{"formula": "trigonal NbGaF₆", "sg": "P312", "xc": "r2SCAN", "average Bader charge of Ga [e]": 0.97, "average Bader charge of Nb [e]": 3.16, "average Bader charge of F [e]": -0.69}
{"formula": "tetragonal SnCuPtPd", "sg": "I4̄m2", "xc": "r2SCAN", "worst-axis resistivity scaling figure of merit ρ0 × λ [×10⁻¹⁶ Ω m²]": 13.9}